{"formula": "LiO2I", "sg": "Cmcm, No. 63", "xc": "rev-vdW-DF2", "remark": "without LO-TO splitting", "highest phonon wavenumber at q = 0 (without LO–TO splitting) [cm^-1]": 634}
{"formula": "Rh8HfIn3", "sg": "P3m1, No. 156", "xc": "DFT-PBEsol", "remark": "without LO-TO splitting", "highest phonon wavenumber at q = 0 (without LO–TO splitting) [cm^-1]": 323}
{"formula": "Sr2SiO4", "sg": "I4/mmm, No. 139", "xc": "MACE-MPA-0+D3(BJ) (machine-learned potential)", "remark": "without LO-TO splitting", "highest phonon wavenumber at q = 0 (without LO–TO splitting) [cm^-1]": 604}
{"formula": "Mg6Ba5", "sg": "P-6m2, No. 187", "xc": "DFT-HSE06", "remark": "without LO-TO splitting", "highest phonon wavenumber at q = 0 (without LO–TO splitting) [cm^-1]": 231}
{"formula": "VGaTi3Se8", "sg": "R3m, No. 160", "xc": "PET-OMat-S (machine-learned potential)", "remark": "without LO-TO splitting", "highest phonon wavenumber at q = 0 (without LO–TO splitting) [cm^-1]": 309}
{"formula": "CuCs2H4", "sg": "I4/mmm, No. 139", "xc": "SevenNet-0 (machine-learned potential)", "remark": "doubtful: it relaxed to a cell whose proportions differ from the given one's by over 8%; without LO-TO splitting", "highest phonon wavenumber at q = 0 (without LO–TO splitting) [cm^-1]": 1132}
{"formula": "NiCoTi2", "sg": "I4/mmm, No. 139", "xc": "PET-OMat-S (machine-learned potential)", "remark": "without LO-TO splitting", "highest phonon wavenumber at q = 0 (without LO–TO splitting) [cm^-1]": 293}
{"formula": "TiNi2Al5", "sg": "P2/m", "xc": "MACE-MPA-0 (machine-learned potential)", "remark": "without LO-TO splitting", "highest phonon wavenumber at q = 0 (without LO–TO splitting) [cm^-1]": 351}
{"formula": "InSc2AlN4", "sg": "P2/m, No. 10", "xc": "DFT-PBEsol", "remark": "without LO-TO splitting", "highest phonon wavenumber at q = 0 (without LO–TO splitting) [cm^-1]": 677}
{"formula": "C4H14Br2CoN2O6", "sg": "P2_1/c, No. 14", "case": "lattice parameters set to C4H14Cl2CoN2O6 values", "xc": "PET-OMat-S (machine-learned potential)", "remark": "without LO-TO splitting", "highest phonon wavenumber at q = 0 (without LO–TO splitting) [cm^-1]": 3499}
{"formula": "Sr2RuAuZn6", "sg": "C2/m", "xc": "DFT-PBEsol", "remark": "without LO-TO splitting", "highest phonon wavenumber at q = 0 (without LO–TO splitting) [cm^-1]": 316}
{"formula": "Ti2ZrPd4Ge2Si2", "sg": "Immm", "xc": "PET-OMat-S (machine-learned potential)", "remark": "without LO-TO splitting", "highest phonon wavenumber at q = 0 (without LO–TO splitting) [cm^-1]": 377}
{"formula": "C16H6N4O4", "sg": "P2_1, No. 4", "case": "under 3 GPa pressure", "xc": "PET-OMAD-S+D3(BJ) (machine-learned potential)", "remark": "without LO-TO splitting", "highest phonon wavenumber at q = 0 (without LO–TO splitting) [cm^-1]": 3215}
{"formula": "AlGa2AsN2", "sg": "C222_1, No. 20", "xc": "DFT-r2SCAN", "remark": "without LO-TO splitting", "highest phonon wavenumber at q = 0 (without LO–TO splitting) [cm^-1]": 631}
{"formula": "Al7Pt5", "sg": "Amm2, No. 38", "xc": "MACE-MPA-0 (machine-learned potential)", "remark": "without LO-TO splitting", "highest phonon wavenumber at q = 0 (without LO–TO splitting) [cm^-1]": 323}
{"formula": "CsRbAu6Se4", "sg": "Cm", "xc": "SevenNet-l3i5 (machine-learned potential)", "remark": "without LO-TO splitting", "highest phonon wavenumber at q = 0 (without LO–TO splitting) [cm^-1]": 188}